Calculated properties

formula  system  functional  remark  result
pristine W(110)  reaction TaCl5 → TaCl4* + Cl*, 1.13 nm² cell  RPBE//r2SCAN+rVV10  not checked against measurements  ΔEr for forming the adsorbed products from the non-interacting reactants, with the surface annealed -2.96 eV
amorphous SiO₂ surface with an OH density of 4.1 nm⁻²  reaction [C7H18NO2Si]* + Ru(tmm)(CO)3 → [C7H18NO2Si]Ru(tmm)(CO)2* + CO (Ru(tmm)(CO)3 = tricarbonyl(trimethylenemethane)ruthenium) at a full inhibitor layer of (3-aminopropyl)triethoxysilane (bound by APTES + H* → SiC7H18NO2* + C2H6O; 1.4 per nm²), less one molecule per cell,, 1.45 nm² cell  optB88-vdW//r2SCAN+rVV10  not checked against measurements; one patch of a glass that a learned potential made; the slab has a lower form  ΔE_rxn (separated reactants → adsorbed products) 0.20 eV; ΔE, separated reactants → separated products 0.52 eV
reaction Ru(PhEt)(chd)* + O* → Ru(chd)* + cyclo[C(CH2CH3)(O)CHCHCHCHCH]* on Ru(0001)  PhEt: ethylbenzene, chd: 1,3-cyclohexadiene  optB88-vdW//rev-vdW-DF2  this method puts whole depositions too far uphill  reaction energy with each species adsorbed separately -1.11 eV
the reaction MoF* → Mo* + F* on Mo(110) precovered with 8.9 C per nm²  1.12 nm² cell  r2SCAN+rVV10//rev-vdW-DF2  this method puts whole depositions too far uphill; the surface itself rearranges; the layer rearranges into a higher form than its reference, and a lower one may exist; the layer rearranges into a lower form than its reference; the layer has a lower arrangement that the search missed; may include a further rebuilding of the surface  reaction energy with each species adsorbed separately -0.24 eV
AlH(CH₃)Cl(a) → AlHCl(a) + CH₃(a), RhAl(110), Al/Rh termination  -  r2SCAN+rVV10//rev-vdW-DF2  this method puts whole depositions too far uphill; a bond is so stretched that an adsorbate may be little more than its pieces  reaction energy with each species adsorbed separately 0.09 eV
bare C54 TiSi₂(001) surface  reaction Hf(NMe2)4 → Hf(NMe2)3* + NMe2* (Hf(NMe2)4 = tetrakis(dimethylamido)hafnium) at a full inhibitor layer of acetylacetone (enol) (bound by Hacac → C5H7O2* + H*; 2.6 per nm²), 1.57 nm² cell  optB88-vdW//r2SCAN+rVV10  not checked against measurements; the slab has a lower form  ΔE_rxn (separated reactants → adsorbed products) 2.22 eV
CCHCHCHCCHO(a) → CCHCHCHC(a) + HCO(a) on the iridium (211) surface  -  r2SCAN+rVV10//rev-vdW-DF2  not checked against measurements  reaction energy with each species adsorbed separately -0.70 eV
*Ni(CH₂CHCH₂)₂ → *Ni(CH₂CHCH₂)(CH₂CHCH) + *H on NiSi₂(111) (Si-terminated)  -  RPBE//rev-vdW-DF2  this method puts whole depositions too far uphill  reaction energy with each species adsorbed separately 0.18 eV